With transition-state theory on HSE06-D3(BJ)//r²SCAN+rVV10, we obtain for RuO4 adsorbed on a full inhibitor layer of pivalic acid (bound by tBuCOOH + OH* → C5H9O2* + H2O; 2.8 per nm²), less one molecule per cell, on non-crystalline SiO₂ with 4.1 surface OH groups per square nanometer (lateral cell area: 1.45 nm²) (remark: not checked against measurements; one patch of a glass that a learned potential made; the slab has a lower form; with estimated vibrations) a molecular desorption activation energy from the local Arrhenius slope at 250 °C of 0.49 eV, a base-10 logarithm of the rate constant for desorption of the intact molecule in s⁻¹ at 150 °C of 9.6, a base-10 logarithm of the rate constant for desorption of the intact molecule in s⁻¹ at 250 °C of 10.7 and a base-10 logarithm of the rate constant for desorption of the intact molecule in s⁻¹ at 350 °C of 11.5. With transition-state theory on rev-vdW-DF2//r²SCAN+rVV10, we obtain for tetrakis(dimethylamido)hafnium adsorbed on a full inhibitor layer of hexafluoroacetylacetone (enol) (bound by Hhfac → C5HO2F6* + ½ H2; 2.5 per nm²), less one molecule per cell, on Ru (0001), bare (lateral cell area: 1.57 nm²) (remark: not checked against measurements; with estimated vibrations) a molecular desorption activation energy from the local Arrhenius slope at 250 °C of 1.44 eV, a base-10 logarithm of the rate constant for desorption of the intact molecule in s⁻¹ at 150 °C of 6.4, a base-10 logarithm of the rate constant for desorption of the intact molecule in s⁻¹ at 250 °C of 9.7 and a base-10 logarithm of the rate constant for desorption of the intact molecule in s⁻¹ at 350 °C of 11.9. Calculations on bis(tert-butylimido)bis(dimethylamido)molybdenum adsorbed on a full inhibitor layer of acetylacetone (enol) (bound by Hacac + NH2* → C5H7O2* + NH3; 3.4 per nm²) on a-Si₃N₄ surface bearing 4.3 NH₂ groups and 4.3 NH groups per nm² (lateral cell area: 1.16 nm²) with transition-state theory on r²SCAN+rVV10 (remark: not checked against measurements; crowded by its periodic images; one patch of a glass that a learned potential made; the slab has a lower form; with estimated vibrations) yield a molecular desorption activation energy from the local Arrhenius slope at 250 °C of 0.75 eV, a log10 of the prefactor of molecular desorption in s⁻¹ at 250 °C of 19.7, a base-10 logarithm of the rate constant for desorption of the intact molecule in s⁻¹ at 150 °C of 10.8 and a base-10 logarithm of the rate constant for desorption of the intact molecule in s⁻¹ at 250 °C of 12.5. With transition-state theory on optB88-vdW//r²SCAN+rVV10, we obtain for methoxo(methyl)bis(methylcyclopentadienyl)hafnium adsorbed on a full inhibitor layer of trimethoxy(propyl)silane (bound by Si(nPr)(OMe)3 → SiC5H13O2* + CH2O* + ½ H2; 2.0 per nm²), less one molecule per cell, on W (110), bare (lateral cell area: 1.48 nm²) (remark: not checked against measurements; the reference layer relaxed to a lower form; with estimated vibrations) a molecular desorption activation energy from the local Arrhenius slope at 250 °C of 1.78 eV, a base-10 logarithm of the rate constant for desorption of the intact molecule in s⁻¹ at 150 °C of 0.9, a base-10 logarithm of the rate constant for desorption of the intact molecule in s⁻¹ at 250 °C of 5.0 and a base-10 logarithm of the rate constant for desorption of the intact molecule in s⁻¹ at 350 °C of 7.7.